Computed values

r²SCAN run on Ba2CaMgPb2 (Pmc21), 1 + 1 superlattice finished: mean separation ⟨d⟩ between magnesium and its 4 closest neighbors = 3.186 Å